Calculations on a Cu_Ti center (site 2 of 2) in gamma-Ti3O5 (1-in-12 replacement) with HSE yield a substitution energy of 3.5 eV.
With SOGGA, we obtain for CoB(110) surface in I41/amd (thickness t = 6.2 Å) a density of states within about 0.2 eV of the Fermi level of 0.687 states/eV per atom.
Calculations on MoRuNi in P21/m with PBEsol+DMFT yield a largest lasting moment of a d shell in the paramagnet of 0.092 μB, a largest instantaneous moment of a d shell of 1.773 μB and a mass enhancement of the quasiparticles of 1.273.
With GGA-PBEsol, we obtain for MgIr2Sn2(11-20) surface in P-3m1 (thickness t = 8.9 Å) a work function of 4.4 eV.